Simulation summary

According to DFT (PBEsol), Ir1 Ti1 (space group Cmcm, no. 63) (using the VIr cell parameters) has a phonon-limited resistivity at 300 K of 22.3 μΩ cm. According to hybrid DFT (HSE06), Cd3 Ga1 In2 P3 Se3 (space group Cm, no. 8) ((010)-plane biaxial strain: +1.6%, cell clamped out of plane) has a lowest optical phonon at the zone centre (negative if imaginary) of 50.85 cm⁻¹. At the hybrid DFT (HSE06) level, NiCu2 (space group C2/m) shows an energy of formation of 0.10 eV/atom. At the PBEsol+DMFT level, As2 Ba1 Pd1 Zn1 (space group I-4m2, no. 119) shows a largest lasting moment of a d shell in the paramagnet of 0.033 μB, a largest instantaneous moment of a d shell of 0.730 μB and a mass enhancement of the quasiparticles of 1.018. According to B3LYP, GaAl4P2As3 (space group I-4m2) has a calculated band gap of 2.79 eV. At the HISS level, Pt2 Si1 (space group I4/mmm, no. 139) (+1.8% shear, axes [110] and [001]) (remark: without LO-TO splitting) shows a top optical phonon of 345 cm-1. At the DFT (PBEsol) level, Ag1 F3 Rb2 (space group Immm, no. 71) shows a calculated band gap of 2.02 eV. According to MS-PBEl, Cd1 N1 Zr2 (space group R-3m, no. 166) (remark: doubtful: it includes the strain energy of another functional's geometry) has an energy of formation of -0.97 eV/atom. According to PBEsol+DMFT, Cu1 Ga1 O6 W2 (space group R3, no. 146) ((0001)-plane biaxial strain: +1.6%, cell clamped out of plane) has a calculated band gap of 0.00 eV. At the BEEF-vdW level, Au1 Bi1 (space group Cmcm, no. 63) (remark: without LO-TO splitting) shows a top optical phonon of 131 cm-1. At the DFT (r2SCAN) level, Li2 S1 Sc2 Te3 (space group C2, no. 5) shows a lowest optical phonon at the zone centre (negative if imaginary) of 52.05 cm⁻¹, a mean electronic relative permittivity of 5.278 and a long-wavelength refractive index (mean over directions) of 2.297. According to DFT (PBEsol), ZrHf2C2 (space group Immm) has a bulk modulus of 179 GPa. At the DFT-LDA level, Al2 Cd1 La1 Pt2 (space group P-3m1, no. 164) shows a density of states within about 0.2 eV of the Fermi level of 0.506 states/eV per atom. At the vdW-DF-cx level, Hf2 K1 N3 (space group P-3m1, no. 164) shows a calculated band gap of 1.73 eV. At the DFT (r2SCAN) level, In5NP4 (space group R3m) (-3% uniaxial strain along [0001]) shows a lattice constant a of 4.088 Å, a lattice constant c of 48.27 Å, a density of 5.077 g/cm³, a mean distance to the nearest neighbour of 2.427 Å, a shortest distance from In to its first shell of neighbours of 2.152 Å and a longest distance from In to its first shell of neighbours of 2.518 Å. According to AFQMC, cubic perovskite MgTlF3 (external pressure of 8 GPa) has a bulk modulus of 115 GPa.